First-principles data

- In-Zn-O in the amorphous phase (In:Zn at. ratio 1:2), Zn atom (with a share of the trapped electrons; neighbours O at 2.01, 2.03 and 2.06 Å; nearest metal Zn at 2.40 Å; 1.91 Å from the defect) at an O vacancy holding one H (charge -1; as H on metal; the missing O was bonded to 1 In and 3 Zn; nearest metals Zn at 1.9 Å, Zn at 2.1 Å, In at 2.3 Å, Zn at 2.4 Å and Zn at 2.8 Å): LAK on r2SCAN geometries (remark: such values missed their lab check; a learned potential made the glass; it may ionize in a larger cell; metals trap two of the electrons, and in HSE06 such forms are almost never as stable as charge +1) quadrupole coupling C_Q of ⁶⁷Zn 15.9 MHz, field-gradient asymmetry η 0.85
- amorphous phase of In-Ga-Zn-O with 1:3:6 cation stoichiometry, Zn atom (bonded to 5 O; to 4 O without the defect; 3.98 Å from the defect) at interstitial H (charge -1; as a hydroxyl; nearest metals Zn at 2.6 Å, Zn at 2.6 Å, Zn at 2.6 Å, Ga at 2.7 Å and Zn at 2.7 Å): r2SCAN (remark: such values missed their lab check; a learned potential made the glass; metals trap two of the electrons, and in HSE06 such forms are almost never as stable as charge +1; includes a lasting rearrangement of the glass; the sign means little, as η is near 1) quadrupole coupling C_Q of ⁶⁷Zn -13.5 MHz, field-gradient asymmetry η 0.99
- Ga-Zn-O in the amorphous phase (Ga:Zn at. ratio 1:5), Zn atom (bonded to 4 O; 3.64 Å from the defect) at interstitial H (charge -1; as H on metal; nearest metals Zn at 1.6 Å, Zn at 1.8 Å, Zn at 3.0 Å, Zn at 3.0 Å and Zn at 3.2 Å): LAK on r2SCAN geometries (remark: such values missed their lab check; a learned potential made the glass; usually not the lowest form at this charge) quadrupole coupling C_Q of ⁶⁷Zn 6.5 MHz
- amorphous phase of In-Ga-Zn-O with 1:4:1 cation stoichiometry, Zn atom (bonded to 5 O; 2.54 Å from the defect) at interstitial H (charge +1; as a hydroxyl; nearest metals Zn at 2.5 Å, Ga at 2.5 Å, Ga at 2.6 Å, Zn at 2.6 Å and Ga at 2.7 Å): HSE06 on r2SCAN geometries (remark: such values missed their lab check; a learned potential made the glass; the sign means little, as η is near 1) quadrupole coupling C_Q of ⁶⁷Zn -20.8 MHz
- Ga-Zn-O in the amorphous phase (Ga:Zn at. ratio 1:2), Zn atom (bonded to 4 O at 1.91 to 2.01 Å), pristine structure from quench run 3: r2SCAN with semicore states (remark: such values missed their lab check; a learned potential made the glass) quadrupole coupling C_Q of ⁶⁷Zn 13.2 MHz
- Ga-Zn-O in the amorphous phase (Ga:Zn at. ratio 2:1), Zn atom (bonded to 4 O; 1.90 Å from the defect) at an O vacancy (charge +2; the missing O was bonded to 2 Ga and 1 Zn; nearest metals Zn at 1.9 Å, Ga at 1.9 Å, Ga at 3.0 Å, Zn at 3.3 Å and Ga at 3.5 Å): HSE06 on r2SCAN geometries (remark: such values missed their lab check; a learned potential made the glass) quadrupole coupling C_Q of ⁶⁷Zn 23.4 MHz
- amorphous Ga-Zn oxide (Ga:Zn = 1:1), Zn atom (bonded to 3 O and 1 H; to 3 O without the defect; 1.70 Å from the defect) at an O vacancy with one H 2.8 Å away (charge -1; as H on metal; the missing O was bonded to 2 Ga and 1 Zn; the metals nearest to the vacant site are Ga at 1.5 Å, Zn at 1.9 Å, Ga at 2.1 Å, Zn at 3.3 Å and Ga at 3.4 Å): r2SCAN (remark: such values missed their lab check; a learned potential made the glass; metals trap two of the electrons) quadrupole coupling C_Q of ⁶⁷Zn -19.3 MHz, field-gradient asymmetry η 0.16
- In-Zn-O in the amorphous phase (In:Zn at. ratio 1:3), Zn atom (bonded to 4 O at 1.87 to 2.07 Å), pristine structure from quench run 7: LAK on r2SCAN geometries (remark: such values missed their lab check; a learned potential made the glass) quadrupole coupling C_Q of ⁶⁷Zn -22.2 MHz
- In-Zn-O in the amorphous phase (In:Zn at. ratio 1:1), Zn atom (bonded to 4 O; 3.62 Å from the defect) at an O vacancy with one H 2.2 Å away (charge -1; as H on metal; the missing O was bonded to 2 In and 1 Zn; the metals nearest to the vacant site are Zn at 1.7 Å, In at 1.7 Å, In at 1.9 Å, Zn at 3.1 Å and Zn at 3.5 Å): r2SCAN (remark: such values missed their lab check; a learned potential made the glass; it may ionize in a larger cell; metals trap two of the electrons, and in HSE06 such forms are almost never as stable as charge +1) quadrupole coupling C_Q of ⁶⁷Zn 29.4 MHz, field-gradient asymmetry η 0.22
- amorphous In-Ga-Zn oxide (In:Ga:Zn = 5:1:6), Zn atom (bonded to 4 O at 1.92 to 2.09 Å), defect-free, quenched sample 7: LAK on r2SCAN geometries (remark: such values missed their lab check; a learned potential made the glass; the sign means little, as η is near 1) quadrupole coupling C_Q of ⁶⁷Zn -22.2 MHz
- amorphous phase of In-Ga-Zn-O with 1:3:2 cation stoichiometry, Zn atom (bonded to 5 O; to 4 O without the defect; 2.50 Å from the defect) at an O vacancy holding two H (charge +2; as one H on metal and a hydroxyl; the missing O was bonded to 1 Ga and 3 Zn; nearest metals Zn at 1.8 Å, Zn at 1.9 Å, Ga at 2.2 Å, Zn at 2.9 Å and Ga at 3.3 Å): r2SCAN (remark: such values missed their lab check; a learned potential made the glass) quadrupole coupling C_Q of ⁶⁷Zn -8.9 MHz, field-gradient asymmetry η 0.70
- In-Zn-O in the amorphous phase (In:Zn at. ratio 1:5), Zn atom (bonded to 4 O; 3.73 Å from the defect) at an O vacancy (charge +2; the missing O was bonded to 4 Zn; nearest metals Zn at 1.9 Å, Zn at 2.2 Å, Zn at 2.5 Å, Zn at 2.5 Å and Zn at 3.3 Å): r2SCAN (remark: such values missed their lab check; a learned potential made the glass) quadrupole coupling C_Q of ⁶⁷Zn 22.3 MHz, field-gradient asymmetry η 0.21
- amorphous In-Ga-Zn oxide (In:Ga:Zn = 1:2:1), Zn atom (bonded to 4 O at 1.93 to 2.04 Å) (the lower in coupling of 2 such), defect-free, quenched sample 5: LAK on r2SCAN geometries (remark: such values missed their lab check; a learned potential made the glass) quadrupole coupling C_Q of ⁶⁷Zn 13.1 MHz
- amorphous phase of In-Ga-Zn-O with 2:1:3 cation stoichiometry, Zn atom (bonded to 4 O; 3.64 Å from the defect) at an O vacancy (charge 0; the missing O was bonded to 2 In and 2 Zn; nearest metals In at 1.3 Å, Zn at 2.1 Å, In at 2.4 Å, Zn at 3.1 Å and Zn at 3.1 Å): HSE06 on r2SCAN geometries (remark: such values missed their lab check; a learned potential made the glass; the sign means little, as η is near 1) quadrupole coupling C_Q of ⁶⁷Zn -15.2 MHz
- amorphous phase of In-Ga-Zn-O with 2:1:2 cation stoichiometry, Zn atom (bonded to 4 O; 2.80 Å from the defect) at interstitial H (charge -1; as H on metal; nearest metals In at 1.8 Å, In at 2.2 Å, Ga at 2.7 Å, Zn at 2.8 Å and Ga at 2.9 Å): HSE06 on r2SCAN geometries (remark: such values missed their lab check; a learned potential made the glass; usually not the lowest form at this charge) quadrupole coupling C_Q of ⁶⁷Zn -18.3 MHz